DFT results

Q: What does PBEsol+SOC give for intermetallic FePt2Ni(100) surface (I-4m2, tetragonal) (3.7 Å film)?
A: The density of states within about 0.2 eV of the Fermi level is 1.197 states/eV per atom, the largest spin moment on one atom is 3.177 μB and the largest orbital moment on one atom, in size is 0.082 μB.

Q: What does r²SCAN+rVV10 give for intermetallic WNi4(101) surface (I4/m, tetragonal) (11.9 Å film)?
A: The density of states within about 0.2 eV of the Fermi level is 0.838 states/eV per atom.

Task: estimate the vdW-DF-cx result for intermetallic Ru2Ir3Co2(100) surface (C2/m, monoclinic) (8.7 Å film).
Answer: density of states within about 0.2 eV of the Fermi level 1.397 states/eV per atom, spin polarisation near the Fermi level -13.99 % and largest spin moment on one atom 1.667 μB

Task: estimate the DFT (r2SCAN) result for intermetallic Hf2NiCu3Al2(11-20) surface (P3m1, trigonal) (4.1 Å film).
Answer: density of states within about 0.2 eV of the Fermi level 0.688 states/eV per atom

Task: estimate the hybrid DFT (HSE06) result for the (10-10) surface of Au5Cu (P-62m) (4.2 Å film).
Answer: density of states within about 0.2 eV of the Fermi level 0.194 states/eV per atom

Q: What does DFT (r2SCAN) give for the (100) face of hafnium nickel silicide (HfNi2Si2) (I4/mmm, tetragonal) (3.7 Å film)?
A: The density of states within about 0.2 eV of the Fermi level is 0.507 states/eV per atom.

Task: estimate the DFT (r2SCAN) result for the (100) face of hafnium vanadium nitride (Hf4VN4) (I4/m, tetragonal) (6.9 Å film).
Answer: density of states within about 0.2 eV of the Fermi level 0.451 states/eV per atom

Task: estimate the DFT (r2SCAN) result for orthorhombic perovskite CaIrO3(001) surface (10.5 Å film).
Answer: density of states within about 0.2 eV of the Fermi level 0.695 states/eV per atom

Q: What does DFT (PBEsol) give for a (110) film of Nb8Pt (about 14 Å thick, with Ti for the outermost Nb)?
A: The density of states within about 0.2 eV of the Fermi level is 1.376 states/eV per atom.

Task: estimate the hybrid DFT (HSE06) result for TiNb3CN3(11-20) surface (R3m, rhombohedral) (6.2 Å film).
Answer: density of states within about 0.2 eV of the Fermi level 0.273 states/eV per atom

Q: What does hybrid DFT (HSE06) give for the (311) face of copper germanide (Cu3Ge) (Pm-3m, cubic) (4.4 Å film)?
A: The density of states within about 0.2 eV of the Fermi level is 0.194 states/eV per atom.

Task: estimate the v2-sregTM result for intermetallic VMo(110) surface (Fd-3m, cubic) (8.6 Å film) (remark: doubtful).
Answer: density of states within about 0.2 eV of the Fermi level 1.059 states/eV per atom

Task: estimate the HSE12s result for a 2D sheet of hafnium tantalum titanium selenide (HfTaTi2Se8) (Cm, monoclinic) (2 layers).
Answer: density of states within about 0.2 eV of the Fermi level 0.280 states/eV per atom

Task: estimate the MVS result for the (100) surface of Ta5Mo (C2/m) (9.8 Å film).
Answer: density of states within about 0.2 eV of the Fermi level 0.686 states/eV per atom

Task: estimate the DFT (r2SCAN) result for a (100)-oriented film of intermetallic CaRuSn (about 9 Å thick (on the ordered crystal's own axes), with Cd for the outermost Ca) (remark: doubtful: a label or description may not fit the structure that was computed).
Answer: density of states within about 0.2 eV of the Fermi level 0.498 states/eV per atom

Q: What does DFT (PBEsol) give for intermetallic Co2CuSn4(0001) surface (R-3m, rhombohedral) (8.7 Å film)?
A: The density of states within about 0.2 eV of the Fermi level is 0.583 states/eV per atom.

Task: estimate the hybrid DFT (HSE06) result for intermetallic LaRhAl2 (Cmcm, orthorhombic).
Answer: density of states within about 0.2 eV of the Fermi level 0.466 states/eV per atom

Task: estimate the HSE12s result for intermetallic Mg3Zr2 (R-3m, rhombohedral).
Answer: density of states within about 0.2 eV of the Fermi level 0.475 states/eV per atom

Task: estimate the hybrid DFT (HSE06) result for the (110) face of tantalum niobium silicide (TaNbSi) (Fmmm, orthorhombic) (8.8 Å film).
Answer: density of states within about 0.2 eV of the Fermi level 0.512 states/eV per atom

Q: What does rVV10 give for the (100) face of platinum telluride (PtTe5) (P2/m, monoclinic) (10.2 Å film)?
A: The density of states within about 0.2 eV of the Fermi level is 0.621 states/eV per atom.

Task: estimate the optB88-vdW result for Sc4Ru3Si (P4/mmm).
Answer: density of states within about 0.2 eV of the Fermi level 0.501 states/eV per atom

Task: estimate the optB88-vdW result for the (101) surface of Hf4CuGa (P4/mcc) (4.0 Å film).
Answer: density of states within about 0.2 eV of the Fermi level 1.058 states/eV per atom

Task: estimate the r²SCAN+SOC result for the (100) face of zirconium gold germanide (Zr2AuGe2) (P4/mbm, tetragonal) (13.6 Å film).
Answer: density of states within about 0.2 eV of the Fermi level 0.530 states/eV per atom

Task: estimate the r²SCAN+D3(BJ) result for the (10-10) surface of LaRhIn (P-62m) (6.5 Å film).
Answer: density of states within about 0.2 eV of the Fermi level 0.637 states/eV per atom